DFT results

compound, symmetry, case, functional, remark, result
CrRh₂Te₄, C2/m, -2% biaxial strain in the (100) plane, PBEsol, -, distance from Rh to its farthest first-shell neighbor 2.836 angstrom; lattice strain perpendicular to the (100) planes 2.041 %
Ta₂TiWCo₈, P4̄m2, at 8 GPa, LAK, doubtful, computed energy gap 0.0 eV